Simulation summary

Crystal  Space group  Case  Functional  Result
Zn2PdCo  P4/mmm  -  r2SCAN  theoretical band gap 0.00 eV
NbIn2Zn2N5  P21  -  r2SCAN  density 6.34 g/cm3; ΔE vs. competing phases 15 meV/atom; E_coh per atom 4.21 eV atom⁻¹
Ni2CoSe6  Pbca  -  r2SCAN  ΔEf -0.32 eV atom⁻¹
MoFeO4  P2/c  -  r2SCAN+U  site magnetic moment (max.) 3.40 μ_B; net magnetization 0.00 T; ferromagnetic stabilization energy relative to the lowest competing magnetic order -9 meV per magnetic atom
CrP2O7  P21/c  -  r2SCAN+U  ΔEf -2.30 eV atom⁻¹
CaBiO5P  P21/c  -  r2SCAN+rVV10  average potential for lithium uptake down to 1.5 V 2.31 V; Li storage capacity down to 1.5 V 223 mAh/g; volume change on Li uptake down to 1.5 V 19 %; maximum relative contribution of bismuth reduction to the capacity 100 %
W2VO6  P42/mnm  -  r2SCAN+U  density 8.52 g/cm3; ΔE vs. competing phases 8 meV/atom; density of states at the Fermi level 0.18 per eV per atom
NiCa4O5  Immm  -  r2SCAN+U  density 3.86 g/cm3; ΔE vs. competing phases 70 meV/atom
Zn5N3  P-3m1  -  r2SCAN  ΔEf 0.00 eV atom⁻¹
PdCoAs  P-62m  double counting: fixed, bands: r2scan, kelvin: 600  r2SCAN+DMFT at 600 K with a fixed double counting  percentage of magnetic-ion-derived states at the poorer edge of the DMFT gap Eg, reported as 0 if Eg is zero or set by a wide band 0.00 %
Ga2Co3  R-3m  -  r2SCAN+rVV10  ΔEf -0.15 eV atom⁻¹
CoRb2O3  Cmce  -  HSE06  theoretical band gap 3.10 eV
ScPdBe2  Fm-3m  (311) surface  r2SCAN  E_vac − EF 3.75 eV
NbMnP2O6  P-1  -  r2SCAN+U+rVV10  ΔEf -2.30 eV atom⁻¹
Ga5CrNb12C6  P-62m  -  r2SCAN  net spin moment 0.00 μB per atom
TaMgN2  Cmcm  -  r2SCAN  cell volume per atom 10.2 A^3/atom